Simulation summary

We ran DFT-HSE06 on tetragonal MnZn (P4/mmm) (on the lattice of MnAl) and found that its average DOS within approximately ±0.2 eV of the Fermi level is 0.338 states/eV per atom, its spin polarization near the Fermi level is -28.78 %, its C11 is 142.1 GPa, its C12 is 4.07 GPa, its C13 is 82.77 GPa and its C33 is 91.25 GPa.
When Fe2O (P-3m1) is calculated with LDA+U, the average DOS within approximately ±0.2 eV of the Fermi level is 0.557 states/eV per atom, the mean Fermi velocity ⟨vF⟩ is 2.827 10⁵ m/s, the spin polarization near the Fermi level is -76.78 % and the largest local magnetic moment (spin contribution) is 3.425 Bohr magnetons.
We ran DFT-r2SCAN on hexagonal CoCuBi3 (P63mc) (on the lattice of CoCuSn3) and found that its average DOS within approximately ±0.2 eV of the Fermi level is 0.558 states/eV per atom.
We ran LAK on hexagonal Au2InBi2 (P63/mmc) and found that its average DOS within approximately ±0.2 eV of the Fermi level is 0.342 states/eV per atom.
We ran DFT-HSE06 on tetragonal Ca2NiAu3Ga4 (P-4m2) (+3.6% biaxial strain in the (100) plane, other dimensions held) and found that its average DOS within approximately ±0.2 eV of the Fermi level is 0.380 states/eV per atom and its average in-plane normal stress (+ tensile, − compressive) is 5.426 GPa.
We ran DFT (LDA) on Mn2CoGe (F-43m) and found that its average DOS within approximately ±0.2 eV of the Fermi level is 0.874 states/eV per atom, its mean Fermi velocity ⟨vF⟩ is 1.267 10⁵ m/s, its spin polarization near the Fermi level is 89.23 % and its largest local magnetic moment (spin contribution) is 2.420 Bohr magnetons.
When orthorhombic IrCo2RuSi4 (Pmmm) is calculated with optB88-vdW, the average DOS within approximately ±0.2 eV of the Fermi level is 0.459 states/eV per atom.
When orthorhombic VRuCoSi3 (Pmm2) is calculated with DFT-HSE06, the average DOS within approximately ±0.2 eV of the Fermi level is 0.279 states/eV per atom.